With MACE-MPA-0 (machine-learned potential), we obtain for Al₄In₂YNd [No. 123] an elastic stiffness c44 of 52.16 GPa, a Poisson's ratio (Voigt–Reuss–Hill average) of 0.214, a polycrystalline P-wave velocity of 4.718 km/s, a vt (polycrystal) of 2.848 km/s and a θD^el of 334.8 K. Calculations on ScBa₂N₄ [No. 139] with SevenNet-l3i5 (machine-learned potential) yield an elastic stiffness c44 of 11.39 GPa, a Poisson's ratio (Voigt–Reuss–Hill average) of 0.333, a polycrystalline P-wave velocity of 4.430 km/s, a vt (polycrystal) of 2.215 km/s and a θD^el of 276.1 K. Calculations on VNbCs₂S₄ [No. 187] with LDA yield an elastic stiffness c44 of 49.70 GPa, a Poisson's ratio (Voigt–Reuss–Hill average) of 0.243, a polycrystalline P-wave velocity of 5.256 km/s, a vt (polycrystal) of 3.062 km/s and a θD^el of 370.2 K. Calculations on CaNa2Se2 [P-3m1] with PET-OMAD-S (machine-learned potential) yield an elastic stiffness c44 of 23.45 GPa, a Poisson's ratio (Voigt–Reuss–Hill average) of 0.259, a polycrystalline P-wave velocity of 4.306 km/s, a vt (polycrystal) of 2.456 km/s and a θD^el of 276.9 K. With PBEsol, we obtain for Ti2MnFeIr2Al2 [P-4m2] an elastic stiffness c44 of 132.2 GPa, a Poisson's ratio (Voigt–Reuss–Hill average) of 0.278, a polycrystalline P-wave velocity of 6.134 km/s, a vt (polycrystal) of 3.402 km/s and a θD^el of 478.5 K. With HSE06, we obtain for ZrCdN₂ [No. 156] (constrained to the ZnZrN₂ lattice) an elastic stiffness c44 of -61.79 GPa. Calculations on Cu₅Co [No. 123] with EAM (force field) yield an elastic stiffness c44 of 78.74 GPa, a Poisson's ratio (Voigt–Reuss–Hill average) of 0.328, a polycrystalline P-wave velocity of 4.764 km/s, a vt (polycrystal) of 2.412 km/s and a θD^el of 354.4 K. Calculations on GaCu₂Ti [No. 225] with r²SCAN yield an elastic stiffness c44 of 98.40 GPa and a Poisson's ratio (Voigt–Reuss–Hill average) of 0.345. Calculations on PbMgSe₂ [No. 123] with WC yield an elastic stiffness c44 of 22.08 GPa, a Poisson's ratio (Voigt–Reuss–Hill average) of 0.258, a polycrystalline P-wave velocity of 4.042 km/s, a vt (polycrystal) of 2.307 km/s and a θD^el of 259.0 K. With PET-OMat-S (machine-learned potential), we obtain for Pt₃Ir₂ [No. 166] an elastic stiffness c44 of 66.91 GPa, a Poisson's ratio (Voigt–Reuss–Hill average) of 0.347, a polycrystalline P-wave velocity of 4.277 km/s, a vt (polycrystal) of 2.071 km/s and a θD^el of 280.0 K. With MACE-MPA-0 (machine-learned potential), we obtain for Zn₄Cd₃S₅Se₂ [No. 160] an elastic stiffness c44 of 14.29 GPa, a Poisson's ratio (Voigt–Reuss–Hill average) of 0.339, a polycrystalline P-wave velocity of 4.130 km/s, a vt (polycrystal) of 2.040 km/s and a θD^el of 237.5 K. Calculations on Co₂Mg [No. 227] with PBEsol yield an elastic stiffness c44 of 75.08 GPa, a largest local magnetic moment (spin contribution) of 1.553 μ_B, a Poisson's ratio (Voigt–Reuss–Hill average) of 0.300, a polycrystalline P-wave velocity of 6.020 km/s, a vt (polycrystal) of 3.216 km/s and a θD^el of 457.1 K. Calculations on InPd₅Sb [No. 123] with PET-OMAD-S (machine-learned potential) yield an elastic stiffness c44 of 72.01 GPa, a Poisson's ratio (Voigt–Reuss–Hill average) of 0.346, a polycrystalline P-wave velocity of 4.503 km/s, a vt (polycrystal) of 2.183 km/s and a θD^el of 284.4 K. With MACE-MPA-0 (machine-learned potential), we obtain for PbGe₉ [No. 119] an elastic stiffness c44 of 34.47 GPa, a Poisson's ratio (Voigt–Reuss–Hill average) of 0.291, a polycrystalline P-wave velocity of 4.184 km/s, a vt (polycrystal) of 2.271 km/s and a θD^el of 258.1 K. With MACE-MPA-0 (machine-learned potential), we obtain for ScSmP₂ [No. 166] an elastic stiffness c44 of 72.02 GPa, a Poisson's ratio (Voigt–Reuss–Hill average) of 0.214, a polycrystalline P-wave velocity of 5.902 km/s, a vt (polycrystal) of 3.559 km/s and a θD^el of 421.4 K. Calculations on GeGaSbSe [No. 156] with rev-vdW-DF2 yield an elastic stiffness c44 of 16.71 GPa and a Poisson's ratio (Voigt–Reuss–Hill average) of 0.242. Calculations on V₃Si₅C₈ [No. 156] with PET-OMat-S (machine-learned potential) yield an elastic stiffness c44 of 59.97 GPa, a Poisson's ratio (Voigt–Reuss–Hill average) of 0.290, a polycrystalline P-wave velocity of 9.364 km/s, a vt (polycrystal) of 5.096 km/s and a θD^el of 761.9 K. With MACE-MPA-0 (machine-learned potential), we obtain for Ru₂Sr₃S₇ [No. 139] an elastic stiffness c44 of 17.46 GPa, a Poisson's ratio (Voigt–Reuss–Hill average) of 0.378, a polycrystalline P-wave velocity of 4.481 km/s, a vt (polycrystal) of 1.986 km/s and a θD^el of 239.1 K. With SevenNet-l3i5 (machine-learned potential), we obtain for Ag4SnSb [P4mm] an elastic stiffness c44 of 4.16 GPa and a Poisson's ratio (Voigt–Reuss–Hill average) of 0.439. Calculations on RhLuH₆ [No. 166] with PET-OMat-S (machine-learned potential) yield an elastic stiffness c44 of 22.03 GPa, a Poisson's ratio (Voigt–Reuss–Hill average) of 0.258, a polycrystalline P-wave velocity of 4.226 km/s, a vt (polycrystal) of 2.415 km/s and a θD^el of 401.4 K. Calculations on Sc₂Rb₂Sb₂S [No. 139] with PET-MAD-S 1.6 (machine-learned potential) yield an elastic stiffness c44 of 9.97 GPa, a Poisson's ratio (Voigt–Reuss–Hill average) of 0.227, a polycrystalline P-wave velocity of 3.718 km/s, a vt (polycrystal) of 2.210 km/s and a θD^el of 228.8 K. Calculations on YInSe3 [R3m] with PET-OMAD-S+D3(BJ) (machine-learned potential) yield an elastic stiffness c44 of 17.42 GPa and a Poisson's ratio (Voigt–Reuss–Hill average) of 0.306. Calculations on Bi₂TaHf₃As₂ [No. 156] (constrained to the Hf₃ZrBi₂As₂ lattice) with PET-OMAD-S (machine-learned potential) yield an elastic stiffness c44 of 87.33 GPa, a Poisson's ratio (Voigt–Reuss–Hill average) of 0.307, a polycrystalline P-wave velocity of 3.682 km/s, a vt (polycrystal) of 1.943 km/s and a θD^el of 230.7 K. With PET-OMat-S+D3(BJ) (machine-learned potential), we obtain for Li₂Mg₂Sr₃As₄ [No. 164] an elastic stiffness c44 of 41.47 GPa, a Poisson's ratio (Voigt–Reuss–Hill average) of 0.189, a polycrystalline P-wave velocity of 4.902 km/s, a vt (polycrystal) of 3.035 km/s and a θD^el of 347.8 K.